Calculated properties

Within mTASK, Sr2CaSnTe3Se [Pm] is found to have an electron effective mass of 0.33 m_0.

ScCuSeTe [R-3m] was studied in DFT (PBEsol), where its electron effective mass equals 0.74 m_0.

Within AK13, KInSiGeO6 [C2] is found to have an electron effective mass of 0.51 m_0.

SrAu2SiS3Se [P1] was studied in TASK, where its electron effective mass equals 0.33 m_0.

Cd2PCl2 [C2/m] was studied in MS0, where its electron effective mass equals 0.39 m_0.

Within DFT (PBEsol), CsMg4As3 [P4/mmm] is found to have an electron effective mass of 0.34 m_0.

ZnSiN2 [R3m] was studied in DFT (LDA), where its electron effective mass equals 0.25 m_0.

Na4ZnP2 [R-3m] was studied in DFT (PBEsol), where its electron effective mass equals 0.20 m_0.

Ba2CaSnTe4 [P2/m] was studied in MVS (remark: doubtful), where its electron effective mass equals 0.40 m_0.

SrPdH2 [R-3m] was studied in AM05, where its electron effective mass equals 0.24 m_0.

CsScSTe [R3m] was studied in TM, where its electron effective mass equals 0.50 m_0.

Within DFT (r2SCAN), Mg4CdZnO6 [C2/m] is found to have an electron effective mass of 0.33 m_0.

Within TM, Cs2YLuS4 [P-3m1] is found to have an electron effective mass of 0.48 m_0.

Within AK13, Na2SrBiF [P4/mmm] is found to have an electron effective mass of 0.31 m_0.

RbMgTeI [P3m1] was studied in DFT (PBEsol), where its electron effective mass equals 0.22 m_0.

BSi2As [I-42d] was studied in MS2, where its electron effective mass equals 0.29 m_0.